Simulation summary

1. 3C-SiC [F-43m], (V_Si–P_Si) defect complex, 3C polytype, charge -1, spin 1, about Cs symmetry, nucleus: Si with 4 C at 1.82 to 1.91 Å, 3.67 Å from the atom with the most spin: r²SCAN on HSE06 geometries net spin on the atom (in its Voronoi cell) 0.001 electrons
2. monoclinic HfO2, (S_O–S_O) defect complex, charge -1, spin 1/2, on the O site with 3 Hf at a mean 2.08 Å and the O site with 3 Hf at a mean 2.08 Å, about C1 symmetry, nucleus: Hf with 7 O at 2.04 to 2.28 Å, 3.35 Å from the atom with the most spin: r²SCAN on HSE06 geometries net spin on the atom (in its Voronoi cell) 0.057 electrons
3. ordered Hf0.5Zr0.5O2 [Pc], (N_O–Al_Hf) defect complex, polar orthorhombic phase, Hf and Zr in alternate (001) planes, charge -1, spin 1/2, on the O site with 2 Hf and 1 Zr at a mean 2.11 Å, about C1 symmetry, nucleus: Hf with 6 O at 2.02 to 2.32 Å and 1 N at 2.23 Å, 2.23 Å from the atom with the most spin: HSE06 (remark: this charge is never the stable one) net spin on the atom (in its Voronoi cell) -0.006 electrons, net s spin on the atom (in its PAW sphere) -0.001 electrons, net d spin on the atom (in its PAW sphere) -0.008 electrons
4. zinc-blende SiGe [F-43m], interstitial W, an ordered alloy, charge +1, spin 1/2, about C3v symmetry, nucleus: Si with 4 Ge at 2.40 to 2.43 Å and 1 W at 2.52 Å, 2.52 Å from the atom with the most spin: PBEsol on HSE06 geometries (remark: sensitive to the k-mesh) net spin on the atom (in its Voronoi cell) 0.023 electrons
5. zinc-blende GaAs [F-43m], Pt on Ga's site, charge -2, spin 1/2, about Cs symmetry, nucleus: Pt with 4 As at 2.41 to 2.42 Å, part of the defect and with the most spin: r²SCAN on HSE06 geometries net spin on the atom (in its Voronoi cell) 0.396 electrons
6. diamond cubic Si [Fd-3m], (Te_Si–C_Si) defect complex, charge +1, spin 1/2, about C3v symmetry, nucleus: Si with 4 Si at 2.34 to 2.41 Å, 3.76 Å from the atom with the most spin, mean of 6 alike: PBEsol on HSE06 geometries (remark: sensitive to the k-mesh) net spin on the atom (in its Voronoi cell) 0.009 electrons
7. wurtzite AlN, (V_Al–Sc_Al) defect complex, charge 0, spin 3/2, about Cs symmetry, nucleus: Sc with 4 N at 2.00 to 2.11 Å, part of the defect, 4.44 Å from the atom with the most spin: DD-PBE0 on HSE06 geometries net spin on the atom (in its Voronoi cell) -0.006 electrons
8. Ge-I, Pt_Ge center, at the measured lattice, charge -1, spin 1/2, about Cs symmetry, nucleus: Pt with 4 Ge at 2.37 to 2.39 Å, part of the defect and with the most spin: PBEsol on HSE06 geometries (remark: not a gapped ground state in this method; sensitive to the k-mesh) net spin on the atom (in its Voronoi cell) 0.100 electrons
9. wurtzite GaN [P63mc], Au_Ga center, charge 0, spin 1, about Cs symmetry, nucleus: Au with 4 N at 2.12 to 2.20 Å, part of the defect and with the most spin: HSE06 (remark: the ground state is unsure) net spin on the atom (in its Voronoi cell) 0.627 electrons, net s spin on the atom (in its PAW sphere) -0.020 electrons, net p spin on the atom (in its PAW sphere) 0.076 electrons, net d spin on the atom (in its PAW sphere) 0.527 electrons
10. hexagonal La2O3, Co_La center, charge -2, spin 1, about C1 symmetry, nucleus: Co with 3 O at 1.91 to 2.29 Å and 2 La at 3.08 to 3.10 Å, part of the defect and with the most spin: r²SCAN on HSE06 geometries net spin on the atom (in its Voronoi cell) 1.949 electrons
11. monoclinic ZrO2 [P21/c], (Ti_Zr–Hf_Zr) defect complex, charge -2, spin 1, about C1 symmetry, nucleus: Ti with 7 O at 2.15 to 2.34 Å, part of the defect and with the most spin: HSE06 net spin on the atom (in its Voronoi cell) 1.587 electrons, net s spin on the atom (in its PAW sphere) 0.008 electrons, net p spin on the atom (in its PAW sphere) 0.011 electrons, net d spin on the atom (in its PAW sphere) 1.487 electrons
12. α-Al2O3 [R-3c], C on Al's site next to Ca on Al's site, charge +1, spin 1/2, about C1 symmetry, nucleus: Al with 6 O at 1.84 to 1.97 Å, 3.85 Å from the atom with the most spin: PBEsol on HSE06 geometries (remark: a lower, rearranged state exists) net spin on the atom (in its Voronoi cell) 0.011 electrons